Computed values

ordered Mg0.5Hg0.5Te (P-4m2, #115), under biaxial strain of +1% in the (001) plane, other dimensions fixed by r2SCAN -> calculated energy gap 0.94 eV